Computed values

monoclinic HfO2 (space group P21/c), S on O's site next to W on Hf's site, charge 0, spin 1, on the O site with 3 Hf at a mean 2.08 Å, about C1 symmetry, nucleus: Hf with 7 O at 2.04 to 2.26 Å, 3.35 Å from the atom with the most spin by HSE06 hybrid DFT => local spin population from Voronoi analysis 0.004 electrons, d contribution to the site's PAW-sphere spin magnetisation 0.004 electrons
hafnon (HfSiO4), Si-Si pair (Si_Hf–Si_Hf), charge +2, spin 1, about C1 symmetry, nucleus: Si with 4 O at 1.60 to 1.70 Å, 1.7 Å from the atom with the most spin by HSE06 hybrid DFT => local spin population from Voronoi analysis -0.005 electrons, net s-electron spin within the atom's projector augmented-wave sphere -0.004 electrons, p-projected spin magnetization within the atom's PAW sphere -0.009 electrons, d contribution to the site's PAW-sphere spin magnetisation 0.002 electrons